## gaseous BCl2(NEtMe), name: dichloro(ethylmethylamino)borane
G0W0@ωB97X-D3(BJ)//ωB97X-D3(BJ) results
binding energy of occupied level 1 (counted from the highest, with levels of like energy grouped): 9.8 eV
binding energy of occupied level 2 (counted from the highest, with levels of like energy grouped): 11.2 eV
binding energy of occupied level 3 (counted from the highest, with levels of like energy grouped): 11.7 eV
binding energy of occupied level 4 (counted from the highest, with levels of like energy grouped): 12.1 eV
binding energy of occupied level 5 (counted from the highest, with levels of like energy grouped): 12.8 eV
binding energy of occupied level 6 (counted from the highest, with levels of like energy grouped): 13.1 eV

## gaseous RuBr3, name: ruthenium tribromide
G0W0@ωB97X-D3(BJ)//ωB97X-D3(BJ) results
remark: not checked against measurements
binding energy of occupied level 1 (counted from the highest, with levels of like energy grouped): 9.5 eV
binding energy of occupied level 2 (counted from the highest, with levels of like energy grouped): 9.7 eV
binding energy of occupied level 3 (counted from the highest, with levels of like energy grouped): 10.1 eV
binding energy of occupied level 4 (counted from the highest, with levels of like energy grouped): 10.4 eV
binding energy of occupied level 5 (counted from the highest, with levels of like energy grouped): 10.4 eV
binding energy of occupied level 6 (counted from the highest, with levels of like energy grouped): 10.5 eV

## gaseous Co(O)H2, name: dihydridooxocobalt
G0W0@ωB97X-D3(BJ)//ωB97X-D3(BJ) results
remark: not checked against measurements; a species has a lower, rearranged form
binding energy of occupied level 1 (counted from the highest, with levels of like energy grouped): 9.7 eV
binding energy of occupied level 2 (counted from the highest, with levels of like energy grouped): 10.2 eV
binding energy of occupied level 3 (counted from the highest, with levels of like energy grouped): 10.6 eV
binding energy of occupied level 4 (counted from the highest, with levels of like energy grouped): 10.7 eV
binding energy of occupied level 5 (counted from the highest, with levels of like energy grouped): 11.5 eV
binding energy of occupied level 6 (counted from the highest, with levels of like energy grouped): 12.4 eV

## gaseous TaCl2Br3, name: tribromodichlorotantalum
G0W0@ωB97X-D3(BJ)//ωB97X-D3(BJ) results
remark: not checked against measurements
binding energy of occupied level 1 (counted from the highest, with levels of like energy grouped): 10.4 eV
binding energy of occupied level 2 (counted from the highest, with levels of like energy grouped): 11.1 eV
binding energy of occupied level 3 (counted from the highest, with levels of like energy grouped): 11.4 eV
binding energy of occupied level 4 (counted from the highest, with levels of like energy grouped): 11.5 eV
binding energy of occupied level 5 (counted from the highest, with levels of like energy grouped): 12.3 eV
binding energy of occupied level 6 (counted from the highest, with levels of like energy grouped): 12.7 eV

## gaseous AlH2(AsH3), name: (arsine)dihydridoaluminium
G0W0@ωB97X-D3(BJ)//ωB97X-D3(BJ) results
remark: not checked against measurements
binding energy of occupied level 1 (counted from the highest, with levels of like energy grouped): 6.9 eV
binding energy of occupied level 2 (counted from the highest, with levels of like energy grouped): 10.4 eV
binding energy of occupied level 3 (counted from the highest, with levels of like energy grouped): 10.7 eV
binding energy of occupied level 4 (counted from the highest, with levels of like energy grouped): 11.1 eV
binding energy of occupied level 5 (counted from the highest, with levels of like energy grouped): 13.8 eV
binding energy of occupied level 6 (counted from the highest, with levels of like energy grouped): 14.3 eV

## gaseous Zr(NMe2), name: (dimethylamido)zirconium
G0W0@ωB97X-D3(BJ)//ωB97X-D3(BJ) results
remark: not checked against measurements; a ground state's spin is unsure
binding energy of occupied level 1 (counted from the highest, with levels of like energy grouped): 5.7 eV
binding energy of occupied level 2 (counted from the highest, with levels of like energy grouped): 6.2 eV
binding energy of occupied level 3 (counted from the highest, with levels of like energy grouped): 6.6 eV
binding energy of occupied level 4 (counted from the highest, with levels of like energy grouped): 9.1 eV
binding energy of occupied level 5 (counted from the highest, with levels of like energy grouped): 11.7 eV
binding energy of occupied level 6 (counted from the highest, with levels of like energy grouped): 13.5 eV

## gaseous VCl, name: vanadium monochloride
G0W0@ωB97X-D3(BJ)//ωB97X-D3(BJ) results
remark: not checked against measurements
binding energy of occupied level 1 (counted from the highest, with levels of like energy grouped): 7.3 eV
binding energy of occupied level 2 (counted from the highest, with levels of like energy grouped): 8.3 eV
binding energy of occupied level 3 (counted from the highest, with levels of like energy grouped): 8.4 eV
binding energy of occupied level 4 (counted from the highest, with levels of like energy grouped): 8.7 eV
binding energy of occupied level 5 (counted from the highest, with levels of like energy grouped): 10.8 eV
binding energy of occupied level 6 (counted from the highest, with levels of like energy grouped): 11.1 eV

## gaseous HfF2Cl, name: chlorodifluorohafnium
G0W0@ωB97X-D3(BJ)//ωB97X-D3(BJ) results
remark: not checked against measurements
binding energy of occupied level 1 (counted from the highest, with levels of like energy grouped): 8.2 eV
binding energy of occupied level 2 (counted from the highest, with levels of like energy grouped): 12.5 eV
binding energy of occupied level 3 (counted from the highest, with levels of like energy grouped): 13.4 eV
binding energy of occupied level 4 (counted from the highest, with levels of like energy grouped): 15.2 eV
binding energy of occupied level 5 (counted from the highest, with levels of like energy grouped): 15.6 eV
binding energy of occupied level 6 (counted from the highest, with levels of like energy grouped): 16.0 eV

## gaseous SbHCl2, name: dichlorohydridoantimony
G0W0@ωB97X-D3(BJ)//ωB97X-D3(BJ) results
binding energy of occupied level 1 (counted from the highest, with levels of like energy grouped): 10.3 eV

## gaseous SF3, name: sulfur trifluoride
G0W0@ωB97X-D3(BJ)//ωB97X-D3(BJ) results
remark: not checked against measurements
binding energy of occupied level 1 (counted from the highest, with levels of like energy grouped): 11.4 eV
binding energy of occupied level 2 (counted from the highest, with levels of like energy grouped): 13.0 eV
binding energy of occupied level 3 (counted from the highest, with levels of like energy grouped): 13.6 eV
binding energy of occupied level 4 (counted from the highest, with levels of like energy grouped): 15.2 eV
binding energy of occupied level 5 (counted from the highest, with levels of like energy grouped): 15.6 eV
binding energy of occupied level 6 (counted from the highest, with levels of like energy grouped): 15.9 eV

## gaseous GaMe(OSiH3), name: methyl(siloxo)gallium
G0W0@ωB97X-D3(BJ)//ωB97X-D3(BJ) results
remark: not checked against measurements
binding energy of occupied level 1 (counted from the highest, with levels of like energy grouped): 8.0 eV
binding energy of occupied level 2 (counted from the highest, with levels of like energy grouped): 11.1 eV
binding energy of occupied level 3 (counted from the highest, with levels of like energy grouped): 11.4 eV
binding energy of occupied level 4 (counted from the highest, with levels of like energy grouped): 11.5 eV
binding energy of occupied level 5 (counted from the highest, with levels of like energy grouped): 12.2 eV
binding energy of occupied level 6 (counted from the highest, with levels of like energy grouped): 13.2 eV

## gaseous Ti(NCO)4, name: tetrakis(isocyanato)titanium
G0W0@ωB97X-D3(BJ)//ωB97X-D3(BJ) results
remark: not checked against measurements
binding energy of occupied level 1 (counted from the highest, with levels of like energy grouped): 11.2 eV
binding energy of occupied level 2 (counted from the highest, with levels of like energy grouped): 12.0 eV
binding energy of occupied level 3 (counted from the highest, with levels of like energy grouped): 12.4 eV
binding energy of occupied level 4 (counted from the highest, with levels of like energy grouped): 16.3 eV
binding energy of occupied level 5 (counted from the highest, with levels of like energy grouped): 16.7 eV
binding energy of occupied level 6 (counted from the highest, with levels of like energy grouped): 17.2 eV